DFT results

Within hybrid DFT (HSE06), cubic AgBC4N4 (space group P-43m, No. 215) is found to have a Voigt-Reuss-Hill Poisson ratio ν_VRH of 0.434, a longitudinal sound speed in the polycrystalline material of 4.526 km s⁻¹, a vt (polycrystal) of 1.541 km s⁻¹ and a Debye temperature (elastic) of 194.4 K.

Within HISS, cubic SnCa6SiNF (space group F-43m, No. 216) is found to have a Voigt-Reuss-Hill Poisson ratio ν_VRH of 0.162, a longitudinal sound speed in the polycrystalline material of 6.056 km s⁻¹, a vt (polycrystal) of 3.847 km s⁻¹ and a Debye temperature (elastic) of 445.4 K.

cubic Sc4NO3 (space group Pm-3m, No. 221) was studied in DFT (r2SCAN), where its Voigt-Reuss-Hill Poisson ratio ν_VRH equals 0.225, its longitudinal sound speed in the polycrystalline material equals 9.131 km s⁻¹, its vt (polycrystal) equals 5.442 km s⁻¹ and its Debye temperature (elastic) equals 805.3 K.

As measured, Mg2Ge (Fm-3m) has a Debye temperature of 363 K. Within vdW-DF-cx, antifluorite Mg2Ge (space group Fm-3m, No. 225) is found to have a Voigt-Reuss-Hill Poisson ratio ν_VRH of 0.170, a longitudinal sound speed in the polycrystalline material of 6.070 km s⁻¹, a vt (polycrystal) of 3.829 km s⁻¹ and a Debye temperature (elastic) of 446.7 K.

cubic CdCu4Zr (space group F-43m, No. 216) was studied in hybrid DFT (HSE06), where its Voigt-Reuss-Hill Poisson ratio ν_VRH equals 0.283, its longitudinal sound speed in the polycrystalline material equals 4.908 km s⁻¹, its vt (polycrystal) equals 2.698 km s⁻¹ and its Debye temperature (elastic) equals 366.1 K.

Within DFT (r2SCAN), antifluorite Mg2C is found to have a Voigt-Reuss-Hill Poisson ratio ν_VRH of 0.152, a longitudinal sound speed in the polycrystalline material of 9.335 km s⁻¹, a vt (polycrystal) of 5.977 km s⁻¹ and a Debye temperature (elastic) of 826.6 K.

In the lab, TiC (Fm-3m) shows a Poisson's ratio of 0.185, a longitudinal speed of sound of 10.03 km/s (298 K), a transverse speed of sound of 6.1 km/s (ceramic, 96% dense, pulse-echo ultrasonic) and a Debye temperature of 916 K (single crystal). B1 TiC was studied in DFT (PBEsol), where its Voigt-Reuss-Hill Poisson ratio ν_VRH equals 0.212, its longitudinal sound speed in the polycrystalline material equals 10.18 km s⁻¹, its vt (polycrystal) equals 6.155 km s⁻¹, its Debye temperature (elastic) equals 943.4 K and its ⟨vF⟩ equals 5.593 10⁵ m/s.

Within DFT (r2SCAN), cubic W2Nb (space group Fd-3m, No. 227) (keeping the ZrW2 lattice) is found to have a Voigt-Reuss-Hill Poisson ratio ν_VRH of 0.337, a longitudinal sound speed in the polycrystalline material of 4.657 km s⁻¹, a vt (polycrystal) of 2.309 km s⁻¹ and a Debye temperature (elastic) of 291.4 K.